First-principles data

Within r2SCAN+U shifted to the HSE06 gap, LaO3Ti (R-3c) is found to have a refractive index extrapolated to infinite wavelength of 2.28, an ion-clamped dielectric constant of 5.21, a real part of the complex refractive index at 589 nm of 2.47, an optical anisotropy Δn in the long-wavelength limit of 0.066, a 589 nm birefringence of 0.138 and a direct-transition absorption onset at α = 1 × 10⁴ cm⁻¹ of 2.45 eV.
Bi2Cs2K2Zn (R-3m) was studied in r2SCAN shifted to the HSE06 gap with spin–orbit coupling, where its refractive index extrapolated to infinite wavelength equals 2.54, its ion-clamped dielectric constant equals 6.46, its real part of the complex refractive index at 589 nm equals 3.13, its optical anisotropy Δn in the long-wavelength limit equals 0.568, its 589 nm birefringence equals 1.018 and its direct-transition absorption onset at α = 1 × 10⁴ cm⁻¹ equals 1.41 eV.
KTlZrTe3 (P21/m) was studied in r2SCAN+rVV10 shifted to the HSE06 gap, where its refractive index extrapolated to infinite wavelength equals 3.32, its ion-clamped dielectric constant equals 11.0, its real part of the complex refractive index at 589 nm equals 3.14, its optical anisotropy Δn in the long-wavelength limit equals 0.596, its 589 nm birefringence equals 0.738 and its direct-transition absorption onset at α = 1 × 10⁴ cm⁻¹ equals 0.91 eV.
Within r2SCAN shifted to the HSE06 gap, Hf2N2O (P1) is found to have a refractive index extrapolated to infinite wavelength of 2.48, an ion-clamped dielectric constant of 6.14, a real part of the complex refractive index at 589 nm of 2.58, an optical anisotropy Δn in the long-wavelength limit of 0.033, a 589 nm birefringence of 0.040 and a ν_d of 21.
MgMn3TiO8 (C2/m) was studied in r2SCAN+U shifted to the HSE06 gap, where its refractive index extrapolated to infinite wavelength equals 2.16, its ion-clamped dielectric constant equals 4.68, its real part of the complex refractive index at 589 nm equals 2.27, its optical anisotropy Δn in the long-wavelength limit equals 0.243, its 589 nm birefringence equals 0.286 and its direct-transition absorption onset at α = 1 × 10⁴ cm⁻¹ equals 2.96 eV.
Ba3Fe(BO3)3 (R-3) was studied in r2SCAN+U shifted to the HSE06 gap, where its refractive index extrapolated to infinite wavelength equals 1.82, its ion-clamped dielectric constant equals 3.33, its real part of the complex refractive index at 589 nm equals 1.86, its optical anisotropy Δn in the long-wavelength limit equals 0.025, its 589 nm birefringence equals 0.032 and its ν_d equals 32.
Within r2SCAN+rVV10 shifted to the HSE06 gap, C8H9BrN2O (P2_1) is found to have a refractive index extrapolated to infinite wavelength of 1.77, an ion-clamped dielectric constant of 3.12, a real part of the complex refractive index at 589 nm of 1.80, an optical anisotropy Δn in the long-wavelength limit of 0.032, a 589 nm birefringence of 0.036 and a ν_d of 29.
Within r2SCAN+rVV10 shifted to the HSE06 gap, Sn2SrTe3 (P-3m1) is found to have a refractive index extrapolated to infinite wavelength of 3.92, an ion-clamped dielectric constant of 15.4, a real part of the complex refractive index at 589 nm of 5.55, an optical anisotropy Δn in the long-wavelength limit of 0.266, a 589 nm birefringence of 0.580 and a direct-transition absorption onset at α = 1 × 10⁴ cm⁻¹ of 1.32 eV.
Within r2SCAN shifted to the HSE06 gap, NaO8PuS2 (I-4) is found to have a refractive index extrapolated to infinite wavelength of 1.70, an ion-clamped dielectric constant of 2.90, a real part of the complex refractive index at 589 nm of 1.72, an optical anisotropy Δn in the long-wavelength limit of 0.013, a 589 nm birefringence of 0.013 and a ν_d of 62.
Ac2O7Pb2 (Fd-3m) was studied in r2SCAN shifted to the HSE06 gap, where its refractive index extrapolated to infinite wavelength equals 2.20, its ion-clamped dielectric constant equals 4.82, its real part of the complex refractive index at 589 nm equals 2.35, its direct-transition absorption onset at α = 1 × 10⁴ cm⁻¹ equals 2.39 eV, its calculated energy difference ΔE (absorption onset minus band gap) equals 0.63 eV and its direct-transition absorption onset at α = 10 × 10⁴ cm⁻¹ equals 3.15 eV.
Within r2SCAN+rVV10 shifted to the HSE06 gap, C6H5K2NaO7 (P-1) is found to have a refractive index extrapolated to infinite wavelength of 1.58, an ion-clamped dielectric constant of 2.50, a real part of the complex refractive index at 589 nm of 1.59, an optical anisotropy Δn in the long-wavelength limit of 0.134, a 589 nm birefringence of 0.142 and a ν_d of 62.
Mg14ZnVO16 (P4/mmm) was studied in r2SCAN+U shifted to the HSE06 gap, where its refractive index extrapolated to infinite wavelength equals 1.75, its ion-clamped dielectric constant equals 3.06, its real part of the complex refractive index at 589 nm equals 1.77, its optical anisotropy Δn in the long-wavelength limit equals 0.012, its 589 nm birefringence equals 0.015 and its ν_d equals 54.